BeCoFeSi in F-43m, no. 216 was studied in SevenNet-0 (machine-learned potential), where its bulk modulus B equals 208 GPa.

The (001) surface of ZrTa2Si6 in C222 (13.4 Å film) was studied in PBE, where its vacuum work function equals 4.12 eV.